Simulation summary

DFT (PBEsol) predicts that Rh4Ni2AlIn5 (I4/mmm) (on the lattice of Co4Ni2AlIn5) has a softest optical mode frequency at q = 0 (negative if unstable) of 96.74 cm^-1.
optB88-vdW predicts that L12 Pt3Ti (Pm-3m, no. 221) has a softest optical mode frequency at q = 0 (negative if unstable) of 92.91 cm^-1.
HSE06 hybrid DFT gives As4Zr3 (I-43d, no. 220) a softest optical mode frequency at q = 0 (negative if unstable) of 103.2 cm^-1.
r2SCAN+D3(BJ)-ATM gives KLuO2 (P6_3/mmc, no. 194) a softest optical mode frequency at q = 0 (negative if unstable) of 43.41 cm^-1, a mean clamped-ion dielectric constant of 3.441, a polarization-averaged long-wavelength refractive index of 1.855 and an optical anisotropy Δn (n_e − n_o) of -0.140.
HSE06 hybrid DFT predicts that Cu2GaInS4 (I-4, no. 82) (+1.8% shear strain between [001] and [110]) has a softest optical mode frequency at q = 0 (negative if unstable) of 74.47 cm^-1.
r2SCAN meta-GGA gives AlC2Hf (P4/mmm, no. 123) a softest optical mode frequency at q = 0 (negative if unstable) of 190.5 cm^-1.
DFT (PBEsol) gives Al2C2Ca (P-3m1, no. 164) (at 8 GPa) a softest optical mode frequency at q = 0 (negative if unstable) of 225.0 cm^-1, a mean κ_lat (T = 300 K) of 37.77 W/m-K, a lattice thermal conductivity κ_⊥ (normal to c) at 300 K of 43.46 W/m-K, a c-axis lattice thermal conductivity at 300 K of 26.41 W/m-K and a lattice thermal conductivity (κ_xx + κ_yy + κ_zz)/3 at 300 K with one isotope per element of 38.95 W/m-K.
r2SCAN meta-GGA predicts that CdMg2Se4Zn (Cm, no. 8) (+1.6% biaxial strain in the (001) plane) has a softest optical mode frequency at q = 0 (negative if unstable) of 46.64 cm^-1, a mean clamped-ion dielectric constant of 5.197 and a polarization-averaged long-wavelength refractive index of 2.280.
GFN1-xTB (tight binding) predicts that S4Se4TaTi3 (P3m1, no. 156) (remark: doubtful: it relaxed to a cell whose proportions differ from the given one's by over 8%) has a softest optical mode frequency at q = 0 (negative if unstable) of -33.12 cm^-1.
HSEsol gives MoRh3Ga2 (P4/mmm) a softest optical mode frequency at q = 0 (negative if unstable) of 102.7 cm^-1.
DFT (PBEsol) predicts that AsCuNa2Se4 (I-42m, no. 121) (on the lattice of Na2CuAsS4) has a softest optical mode frequency at q = 0 (negative if unstable) of -26.85 cm^-1.
r2SCAN meta-GGA predicts that Ni2Si3Ta (P-4m2, no. 115) has a softest optical mode frequency at q = 0 (negative if unstable) of 146.5 cm^-1.
r2SCAN meta-GGA predicts that In2SSe2 (Cm, no. 8) has a softest optical mode frequency at q = 0 (negative if unstable) of 28.48 cm^-1, a mean κ_lat (T = 300 K) of 2.646 W/m-K and a lattice thermal conductivity (κ_xx + κ_yy + κ_zz)/3 at 300 K with one isotope per element of 2.669 W/m-K.
PET-MAD-S 1.6 (machine-learned potential) gives AlGaIn2Sb4 (I-4, no. 82) a softest optical mode frequency at q = 0 (negative if unstable) of 47.84 cm^-1, a mean κ_lat (T = 300 K) of 13.53 W/m-K, a lattice thermal conductivity κ_⊥ (normal to c) at 300 K of 14.07 W/m-K, a c-axis lattice thermal conductivity at 300 K of 12.44 W/m-K and a lattice thermal conductivity (κ_xx + κ_yy + κ_zz)/3 at 300 K with one isotope per element of 13.59 W/m-K.
r2SCAN meta-GGA predicts that MoPt3 (Pmmn) has a softest optical mode frequency at q = 0 (negative if unstable) of 86.20 cm^-1.
rev-vdW-DF2 gives Se6Sn2Zr (P-3m1, no. 164) a softest optical mode frequency at q = 0 (negative if unstable) of 16.12 cm^-1.
MACE-MPA-0 (machine-learned potential) gives BaNiSn2 (R-3m, no. 166) a softest optical mode frequency at q = 0 (negative if unstable) of 72.82 cm^-1.
HSE06 hybrid DFT predicts that Ga3LaNi (I-4m2, no. 119) has a softest optical mode frequency at q = 0 (negative if unstable) of 36.43 cm^-1.
DFT (PBEsol) gives HfMoSi6Ti (P2, no. 3) a softest optical mode frequency at q = 0 (negative if unstable) of 112.7 cm^-1, an electron-phonon coupling strength λ of 0.224 and an electron MFP at 300 K of 14.16 nm.
MACE-MPA-0 (machine-learned potential) gives Mo2NiRu (I4/mmm, no. 139) a softest optical mode frequency at q = 0 (negative if unstable) of 126.4 cm^-1.
HISS gives Zr3TaC (Pm-3m) (on the lattice of Ti3TaC) a softest optical mode frequency at q = 0 (negative if unstable) of 185.0 cm^-1.
DFT (PBEsol) predicts that SrAg2Au (R3m) has a softest optical mode frequency at q = 0 (negative if unstable) of 49.99 cm^-1, a phonon-limited basal-plane resistivity at 300 K of 9.588 uOhm cm, a phonon-limited electrical resistivity ρ_c at 300 K of 30.14 uOhm cm, an electron-phonon coupling strength λ of 0.307 and an electron MFP at 300 K of 13.23 nm.
MACE-MPA-0 (machine-learned potential) predicts that Al2GaLaPd (Imm2, no. 44) has a softest optical mode frequency at q = 0 (negative if unstable) of 75.03 cm^-1.
HISS gives barium digermanide (BaGe2) (P-3m1, no. 164) a softest optical mode frequency at q = 0 (negative if unstable) of 102.7 cm^-1.
HSE06 hybrid DFT gives chalcopyrite zinc tin nitride (+1% biaxial strain in the (001) plane) a softest optical mode frequency at q = 0 (negative if unstable) of 148.9 cm^-1.
r2SCAN meta-GGA predicts that HfPtSi (F-43m, no. 216) (at 7.5 GPa) has a softest optical mode frequency at q = 0 (negative if unstable) of 197.4 cm^-1, a mean κ_lat (T = 300 K) of 31.66 W/m-K and a lattice thermal conductivity (κ_xx + κ_yy + κ_zz)/3 at 300 K with one isotope per element of 32.95 W/m-K.
DFT (PBEsol) gives CuInSn2 (P4/mmm, no. 123) a softest optical mode frequency at q = 0 (negative if unstable) of -47.37 cm^-1.
DFT (PBEsol) predicts that Pt5Rh (C2/m, no. 12) has a softest optical mode frequency at q = 0 (negative if unstable) of 73.90 cm^-1.
PET-MAD-S 1.6 (machine-learned potential) gives Cu3S3TaTe (R3m, no. 160) a softest optical mode frequency at q = 0 (negative if unstable) of 72.85 cm^-1.
HSE06 hybrid DFT gives AgPt6Sb (Fm-3m, no. 225) (on the lattice of Pt6CuSb) a softest optical mode frequency at q = 0 (negative if unstable) of 23.37 cm^-1.
rVV10 gives Cl6Cu2Ti (R3, no. 146) a softest optical mode frequency at q = 0 (negative if unstable) of 61.57 cm^-1.
PET-OMat-S (machine-learned potential) gives AlCuSe4Zn2 (I-42m, no. 121) a softest optical mode frequency at q = 0 (negative if unstable) of 65.16 cm^-1, a mean κ_lat (T = 300 K) of 6.644 W/m-K, a lattice thermal conductivity κ_⊥ (normal to c) at 300 K of 6.607 W/m-K, a c-axis lattice thermal conductivity at 300 K of 6.715 W/m-K and a lattice thermal conductivity (κ_xx + κ_yy + κ_zz)/3 at 300 K with one isotope per element of 6.770 W/m-K.